Simulation summary

Q: What does harmonic transition-state theory on optB88-vdW//rev-vdW-DF2 give for the reaction Mo((CH3)3CN)* → Mo* + (CH3)3CN* on Mo(110) precovered with 10.7 O per nm² (supercell area of 1.12 nm²) (remark: the same calculation in rev-vdW-DF2 missed its lab check on clean surfaces' barriers; the layer rearranges into a higher form than its reference, and a lower one may exist; the layer has a lower arrangement that the search missed; no saddle, and the path may rise further)?
A: The log10 of the rate constant of the forward reaction in s⁻¹ at 200 °C is 8.8, the log10 of the rate constant of the forward reaction in s⁻¹ at 300 °C is 9.3 and the log10 of the rate constant of the forward reaction in s⁻¹ at 400 °C is 9.7.

Task: estimate the harmonic transition-state theory on rev-vdW-DF2 result for the surface step CHCHC(CC)CHCHCC* + O* → CCHC(CC)CHCHCC* + OH* on the (0001) face of ruthenium (remark: this method missed its lab check on barriers).
Answer: log10 of the forward rate coefficient in s⁻¹ per surface site at 200 °C, for unit coverages of the reactants -0.5, log10 of the forward rate coefficient in s⁻¹ per surface site at 300 °C, for unit coverages of the reactants 2.0, log10 of the forward rate coefficient in s⁻¹ per surface site at 400 °C, for unit coverages of the reactants 3.7 and base-10 logarithm of the per-site reverse rate constant in s⁻¹ at 300 °C and unit coverages 5.4

Task: estimate the harmonic transition-state theory on RPBE//rev-vdW-DF2 result for the reaction Ti(N(CH3)2)2Cl* + Al(CH3)2Cl2* → Ti(N(CH3)2)2(CH3)Cl* + Al(CH3)Cl2* on Al-terminated γ-TiAl(110) (remark: may include the slab's own magnetism; the program warned about an electronic state; close to its periodic image, so may depend on the cell's size; only an estimate, as no saddle converged).
Answer: log10 of the forward rate coefficient in s⁻¹ per surface site at 200 °C, for unit coverages of the reactants -9.5, log10 of the forward rate coefficient in s⁻¹ per surface site at 300 °C, for unit coverages of the reactants -6.1, log10 of the forward rate coefficient in s⁻¹ per surface site at 400 °C, for unit coverages of the reactants -3.7 and base-10 logarithm of the per-site reverse rate constant in s⁻¹ at 300 °C and unit coverages -0.6

Q: What does harmonic transition-state theory on rev-vdW-DF2 give for conversion of the ring species cyclo[CCCH2CH2CCCH2CH]* to cyclo[CCCH2CHCCCHCH2]* with release of H* onto Ir(211) (remark: this method missed its lab check on barriers)?
A: The log10 of the rate constant of the forward reaction in s⁻¹ at 200 °C is 6.1, the log10 of the rate constant of the forward reaction in s⁻¹ at 300 °C is 7.3, the log10 of the rate constant of the forward reaction in s⁻¹ at 400 °C is 8.1 and the base-10 logarithm of the per-site reverse rate constant in s⁻¹ at 300 °C and unit coverages is 4.2.

Q: What does harmonic transition-state theory on RPBE//rev-vdW-DF2 give for the reaction RuO3(OH)* + H* → RuO3* + H2O* on Ru/Si-terminated CsCl-type RuSi(110) (remark: the saddle is only one stage's, and another may be higher; DFT didn't follow the whole path; a reactant or product has no intact minimum)?
A: The log10 of the forward rate coefficient in s⁻¹ per surface site at 200 °C, for unit coverages of the reactants is -6.0, the log10 of the forward rate coefficient in s⁻¹ per surface site at 300 °C, for unit coverages of the reactants is -2.6 and the log10 of the forward rate coefficient in s⁻¹ per surface site at 400 °C, for unit coverages of the reactants is -0.2.

Q: What does harmonic transition-state theory on optB88-vdW//rev-vdW-DF2 give for CCN* → CN* + C* on Si-terminated Mo3Si(110) (remark: the same calculation in rev-vdW-DF2 missed its lab check on barriers)?
A: The log10 of the rate constant of the forward reaction in s⁻¹ at 200 °C is -3.0, the log10 of the rate constant of the forward reaction in s⁻¹ at 300 °C is 0.0, the log10 of the rate constant of the forward reaction in s⁻¹ at 400 °C is 2.1 and the base-10 logarithm of the per-site reverse rate constant in s⁻¹ at 300 °C and unit coverages is 8.3.

Q: What does harmonic transition-state theory on r2SCAN+rVV10//rev-vdW-DF2 give for HCOO(ads) → HCO(ads) + O(ads) on the Rh(111) surface (remark: the same calculation in rev-vdW-DF2 missed its lab check on barriers; the slab's lower magnetic state isn't used)?
A: The log10 of the rate constant of the forward reaction in s⁻¹ at 200 °C is 0.5, the log10 of the rate constant of the forward reaction in s⁻¹ at 300 °C is 2.6, the log10 of the rate constant of the forward reaction in s⁻¹ at 400 °C is 4.1 and the base-10 logarithm of the per-site reverse rate constant in s⁻¹ at 300 °C and unit coverages is 4.8.

Task: estimate the harmonic transition-state theory on RPBE//rev-vdW-DF2 result for the reaction Co(Cp)* + H* → Co* + CpH* on Si-terminated CoSi2(111) (remark: the saddle is only one stage's, and another may be higher; DFT didn't follow the whole path).
Answer: log10 of the forward rate coefficient in s⁻¹ per surface site at 200 °C, for unit coverages of the reactants -9.1, log10 of the forward rate coefficient in s⁻¹ per surface site at 300 °C, for unit coverages of the reactants -5.3, log10 of the forward rate coefficient in s⁻¹ per surface site at 400 °C, for unit coverages of the reactants -2.7 and base-10 logarithm of the per-site reverse rate constant in s⁻¹ at 300 °C and unit coverages 7.6

Task: estimate the harmonic transition-state theory on r2SCAN+rVV10//rev-vdW-DF2 result for the reaction CF2* → CF* + F* on Cu(111) (remark: the same calculation in rev-vdW-DF2 missed its lab check on barriers).
Answer: log10 of the rate constant of the forward reaction in s⁻¹ at 200 °C 6.6, log10 of the rate constant of the forward reaction in s⁻¹ at 300 °C 7.7, log10 of the rate constant of the forward reaction in s⁻¹ at 400 °C 8.6 and base-10 logarithm of the per-site reverse rate constant in s⁻¹ at 300 °C and unit coverages 2.8

Q: What does harmonic transition-state theory on RPBE//rev-vdW-DF2 give for CH2CH(a) → CH2C(a) + H(a) on the Al-terminated (110) face of Al3Ta?
A: The log10 of the rate constant of the forward reaction in s⁻¹ at 200 °C is 3.6, the log10 of the rate constant of the forward reaction in s⁻¹ at 300 °C is 5.2, the log10 of the rate constant of the forward reaction in s⁻¹ at 400 °C is 6.3 and the base-10 logarithm of the per-site reverse rate constant in s⁻¹ at 300 °C and unit coverages is 10.1.

Q: What does harmonic transition-state theory on RPBE//rev-vdW-DF2 give for MoOCl* → MoCl* + O* on the Mo/N-terminated β-Mo2N(001) surface?
A: The log10 of the rate constant of the forward reaction in s⁻¹ at 200 °C is -5.4, the log10 of the rate constant of the forward reaction in s⁻¹ at 300 °C is -2.2, the log10 of the rate constant of the forward reaction in s⁻¹ at 400 °C is 0.1 and the base-10 logarithm of the per-site reverse rate constant in s⁻¹ at 300 °C and unit coverages is 6.9.

Q: What does harmonic transition-state theory on rev-vdW-DF2 give for the reaction between adsorbed NH3 and adsorbed Cl giving adsorbed NH2 and adsorbed HCl on Si-terminated C49-TiSi2(021) (indexed with a < c < b) (remark: this method missed its lab check on barriers)?
A: The log10 of the forward rate coefficient in s⁻¹ per surface site at 200 °C, for unit coverages of the reactants is 3.2, the log10 of the forward rate coefficient in s⁻¹ per surface site at 300 °C, for unit coverages of the reactants is 5.0, the log10 of the forward rate coefficient in s⁻¹ per surface site at 400 °C, for unit coverages of the reactants is 6.2 and the base-10 logarithm of the per-site reverse rate constant in s⁻¹ at 300 °C and unit coverages is 8.2.

Q: What does harmonic transition-state theory on r2SCAN+rVV10//rev-vdW-DF2 give for the surface dissociation step SiF2I* + * → SiFI* + F* on Ni/Si-terminated NiSi(111) (remark: the same calculation in rev-vdW-DF2 missed its lab check on barriers)?
A: The log10 of the rate constant of the forward reaction in s⁻¹ at 200 °C is 3.5, the log10 of the rate constant of the forward reaction in s⁻¹ at 300 °C is 5.0 and the log10 of the rate constant of the forward reaction in s⁻¹ at 400 °C is 6.2.